{"formula": "Al2Ga2BP5", "sg": "No. 160", "xc": "PET-OMat-S+D3(BJ) (machine-learned potential)", "lowest optical phonon at the zone centre (negative if imaginary) [cm⁻¹]": 61.29}
{"formula": "GaRbO2", "sg": "No. 122", "xc": "HSE06", "calculated smallest direct gap [eV]": 4.862}
{"formula": "Rb3SO4F", "sg": "P-43m", "xc": "vdW-DF3-opt2", "remark": "without LO-TO splitting", "highest zone-center phonon frequency [cm-1]": 1046}
{"formula": "LaZn3Si", "sg": "Fmm2", "xc": "PBEsol", "volume [Å³/atom]": 18.2}
{"formula": "Ni2MnPt6Fe3", "sg": "No. 12", "xc": "r2SCAN", "remark": "not the ground state", "density of states within about 0.4 eV of the Fermi level [states/eV per atom]": 0.620, "spin polarisation near the Fermi level [%]": -53.63, "shear modulus (Hill average) [GPa]": 91.01, "Young's modulus (Hill average) [GPa]": 239.0, "highest zone-centre vibration of the computed cell [cm⁻¹]": 243.0, "largest spin moment on one atom [μB]": 4.051}
{"formula": "Sn3S5Se", "sg": "No. 146", "xc": "LDA", "elastic constant C13 [GPa]": 20.62, "elastic constant C33 [GPa]": 33.47, "elastic constant C44 [GPa]": 13.31, "Poisson's ratio (Hill average)": 0.247}
{"formula": "Rh2CoTa", "sg": "No. 123", "xc": "MACE-MPA-0 (machine-learned potential)", "bulk modulus [GPa]": 270}
{"formula": "ordered Ba0.25Sr0.75CaSn", "sg": "No. 6", "xc": "HSE06", "formation energy [eV/atom]": -0.75}
{"formula": "BiInNa2Cl6", "sg": "No. 146", "xc": "LDA", "remark": "doubtful: it includes the strain energy of another functional's geometry", "formation energy [eV/atom]": -1.41}
{"formula": "ordered Cd0.25Hg0.25Zn0.5Te", "sg": "No. 115", "xc": "PBEsol+D3", "elastic constant C13 [GPa]": 52.55, "elastic constant C33 [GPa]": 72.12, "elastic constant C44 [GPa]": 9.44, "Poisson's ratio (Hill average)": 0.407, "longitudinal speed of sound in a polycrystal [km/s]": 3.337, "transverse speed of sound in a polycrystal [km/s]": 1.321}
{"formula": "MnCuAgSiTe4", "sg": "No. 82", "xc": "r2SCAN", "calculated band gap [eV]": 0.50}
{"formula": "NiRuMo2", "sg": "No. 65", "xc": "revTPSS", "volume [Å³/atom]": 13.7}